DFT results

SrCaMg$_{4}$Sb$_{4}$ (space group No. 10) was studied in DFT (PBEsol) (remark: without LO-TO splitting), where its highest Γ-point phonon frequency equals 264 cm^-1.